Computed values

| formula | case | theory | remark | initial-state In 1s core-level binding energy shift relative to the In average in the defect-free film [eV] | In 1s binding energy shift in the initial-state approximation, relative to the same atom without the defect [eV] |
|---|---|---|---|---|---|
| a-InGaZnO4 obtained at a quenching rate of 3 K ps⁻¹ | In atom (bonded to 5 O; 3.97 Å from the defect) at an O vacancy (charge 0; the missing O was bonded to 1 In, 1 Ga and 2 Zn; nearest metals Zn at 1.4 Å, Zn at 1.7 Å, In at 2.3 Å, Ga at 2.7 Å and Ga at 3.1 Å) | r²SCAN | not checked against measurements; a learned potential made the glass; includes a lasting rearrangement of the glass; with the core hole its sign may differ | -0.23 | -0.17 |